DFT results

Al$_{3}$Mn$_{4}$Ta$_{2}$C$_{3}$ (Cmcm, no. 63) was studied in r2SCAN, where its calculated E$_{g}$ equals 0.00 eV.

ScAlZrSe5 (P63mc) was studied in r2SCAN+rVV10, where its net magnetization equals 0.00 μB per atom.

Within r2SCAN, Sc$_{3}$Li$_{2}$P$_{3}$S (R3m, no. 160) is found to have a calculated density of 2.87 g/cm³, an energy above the lowest-energy combination of other phases of 56 meV/atom and a N(E$_{F}$) of 0.11 per eV per atom.

Within r2SCAN, InYN$_{2}$ (Pna2$_{1}$, no. 33) is found to have a ΔH$_{f}$ of -0.91 eV atom⁻¹.

Within r2SCAN+rVV10, Mg5Cd2Fe2S10 (P-3m1) is found to have an atomic volume of 19.0 Å³ per atom.

Mg$_{7}$B (Cmcm, no. 63) was studied in r2SCAN, where its calculated E$_{g}$ equals 0.00 eV.

Within r2SCAN, CoMnAs (Pnma, no. 62) is found to have a rigidity modulus of 66 GPa and a Young's modulus of elasticity of 160 GPa.

Within r2SCAN, SnGe$_{2}$Si (C2/c, no. 15) is found to have a calculated density of 4.90 g/cm³, an energy above the lowest-energy combination of other phases of 77 meV/atom and a cohesive energy of the solid of 3.84 eV atom⁻¹.

tetragonal SrAcFeReO6 (P4/mmm, No. 123) was studied in r2SCAN+U, where its calculated density equals 8.52 g/cm³ and its energy above the lowest-energy combination of other phases equals 50 meV/atom.

Zn3Ge3N4 (P1) was studied in r2SCAN, where its calculated E$_{g}$ equals 0.00 eV.

V$_{2}$NiO$_{5}$ (Cmcm, no. 63) was studied in r2SCAN+U, where its atomic volume equals 11.0 Å³ per atom.

Within an optimally tuned hybrid (PBE-based, with a spin-orbit correction), RbBaNbO4 (P212121) is found to have a calculated energy difference ΔE$_{g}$ between the smallest direct and fundamental band gaps using the optimally tuned (OT) hybrid of 0.00 eV.

Sn$_{2}$InAu$_{2}$Si$_{3}$ (P-3m1, no. 164) was studied in r2SCAN, where its calculated density equals 7.64 g/cm³, its energy above the lowest-energy combination of other phases equals 57 meV/atom, its cohesive energy of the solid equals 3.78 eV atom⁻¹ and its N(E$_{F}$) equals 0.28 per eV per atom.

Within PBEsol, Ga$_{4}$Cu$_{4}$MgSc$_{3}$Li$_{3}$ (R3m, no. 160) is found to have a ΔH$_{f}$ of -0.37 eV atom⁻¹.

PbSn2 (C2/m) was studied in r2SCAN, where its calculated E$_{g}$ equals 0.00 eV.

Within r2SCAN, Ca3TiO5 (P4/nmm) is found to have a ΔH$_{f}$ of -3.29 eV atom⁻¹.